First-principles data

Compound; Symmetry; System; Theory; Result
Ca2TeO5; C2/c; lattice parameters set to Pb2TeO5 values; GGA-PBEsol; "average nearest-neighbour interatomic distance 2.053 Å; ⟨d_NN⟩ (Ca site, 7-fold coordination) 2.581 Å"
Ni2In-type Mn2Sn; -; -; revTPSS; E_f 0.04 eV atom⁻¹